## Ta3ZrW2 [P4/mmm]
PBEsol results
elastic constant C33: 276.6 GPa
elastic constant C44: 64.21 GPa
Poisson's ratio (Hill average): 0.353
longitudinal speed of sound in a polycrystal: 4.242 km/s
transverse speed of sound in a polycrystal: 2.020 km/s
elastic Debye temperature: 260.2 K

## KAg2Sb [Fm-3m, No. 225], lattice fixed to that of KNa2Sb
r²SCAN results
density of states within about 0.2 eV of the Fermi level: 0.139 states/eV per atom

## Li2Al2TeSe3 [C2, No. 5]
PBEsol results
mean electronic relative permittivity: 5.479
long-wavelength refractive index (mean over directions): 2.341

## Cd4TaNbN6 [C2]
PET-OMat-S (machine-learned potential) results
bulk modulus: 117 GPa

## BaMnWO6 [P312], -1% uniaxial strain along [11-20]
HSE06 results
largest spin moment on one atom: 2.757 μB
energy relative to the unstrained cell: 0.702 meV/atom
uniaxial stress, positive in tension: -1.546 GPa

## ZrMo2N3 [P4/nmm, No. 129]
rev-vdW-DF2 results
remark: doubtful: it includes the strain energy of another functional's geometry
formation energy: -0.86 eV per atom

## Ca2Si3GeO10 [P-1, No. 2]
PBEsol results
lowest optical phonon at the zone centre (negative if imaginary): 100.5 cm⁻¹
mean electronic relative permittivity: 3.430
long-wavelength refractive index (mean over directions): 1.852

## LiSrAs [P-6m2, No. 187]
LDA results
formation energy: -0.99 eV per atom

## SrGe2Br3Cl3 [Cm]
r²SCAN results
remark: doubtful: it includes the strain energy of another functional's geometry
formation energy: -1.36 eV per atom

## ordered Sn0.5Ge0.4Si0.1 [R3m, No. 160]
r²SCAN results
lattice constant a: 4.317 Å
lattice constant c: 53.34 Å
density: 5.277 g/cm³
mean distance to the nearest neighbour: 2.600 Å

## cubic SRO
HSE06 results
largest spin moment on one atom: 1.244 μB
experimental value: SrRuO3 (perovskite, Pnma): ordered moment = 1.4 μB (for Ru, neutron diffraction)

## LaRhP [P-6m2]
rev-vdW-DF2 results
formation energy: -1.25 eV per atom

## LaCo2Ga2B [P4/mmm, No. 123], shear strain of +2.25% between the [100] and [001] directions
HSE06 results
density of states within about 0.2 eV of the Fermi level: 0.269 states/eV per atom
spin polarisation near the Fermi level: 61.99 %
largest spin moment on one atom: 1.398 μB
energy relative to the unstrained cell: 2.041 meV/atom
shear stress: 1.896 GPa

## CaZnPtGe2 [I-4m2, No. 119]
HSE12s+SOC results
density of states within about 0.2 eV of the Fermi level: 0.291 states/eV per atom

## Ga2AlTe3 [C2/m, No. 12], uniaxial strain ∥ [010]: -1.2%
r2SCAN+D3(BJ) results
energy relative to the unstrained cell: 0.937 meV/atom
uniaxial stress, positive in tension: -0.822 GPa

## In6PN4Sb [P3m1, No. 156]
r²SCAN results
lowest optical phonon at the zone centre (negative if imaginary): 17.89 cm⁻¹

## BaGa2PbO6 [R-3]
HSE06+BSE results
binding energy of the lowest direct exciton: 0.572 eV
energy of the lowest bright exciton: 3.371 eV
refractive index at 589 nm with excitons: 1.992

## Sc4AsSb3 [Cmmm]
HSE06 results
remark: without LO-TO splitting
highest zone-center phonon frequency: 273 cm⁻¹

## B27 titanium monosilicide
PBEsol results
volume: 14.5 Å³ per atom

## Ni2Cu3 [P-3m1, No. 164]
HSE06 results
density of states within about 0.2 eV of the Fermi level: 0.413 states/eV per atom

## TaSnS3Te [P3m1, No. 156]
SCAN+rVV10 results
density of states within about 0.2 eV of the Fermi level: 0.572 states/eV per atom

## ZnLaLuSiO6 [R3, No. 146]
PBEsol results
static dielectric constant: 21.4

## ZrSi2Ge [I4/mmm, No. 139], lattice fixed to that of ZrGa2Ge
r²SCAN results
density of states within about 0.2 eV of the Fermi level: 0.501 states/eV per atom
mean Fermi velocity: 6.371 10⁵ m/s
Drude plasma energy (mean over directions): 6.720 eV
Drude plasma energy (in the basal plane): 7.036 eV
Drude plasma energy (along c): 6.038 eV
resistivity times mean free path, ρλ (mean over directions): 8.995 10⁻¹⁶ Ω m²

## CaZnC2N4 [R-3m, No. 166], m/n superlattice, m = 1, n = 1
PBEsol results
theoretical band gap: 2.68 eV

## Ca3Mg2Cu2As4 [P-3m1]
PET-OMat-S+D3(BJ) (machine-learned potential) results
volume: 20.6 Å³ per atom

## SrLa2AlC [P4/mmm, No. 123]
PBEsol results
theoretical band gap: 0.00 eV

## AuO2F6 [P-1], at 3 GPa
rVV10 results
remark: without LO-TO splitting
highest zone-center phonon frequency: 1662 cm⁻¹

## Ba2MgO3 [Immm, No. 71]
r²SCAN results
mean electron effective mass: 0.52 electron masses

## AlZrIn6 [P4/mmm, No. 123]
r²SCAN results
volume: 22.9 Å³ per atom

## KCa4Sb3 [P4/mmm, No. 123]
HSE06 results
formation energy: -0.90 eV per atom

## baddeleyite-type NbNO [P2_1/c, No. 14], under biaxial strain of +1.5% in the (010) plane
r2SCAN+D3(BJ) results
static dielectric constant: 29.4

## InGaAl2N4 [I-42m, No. 121], under biaxial strain of +2.4% in the (001) plane
PBEsol results
volume: 12.0 Å³ per atom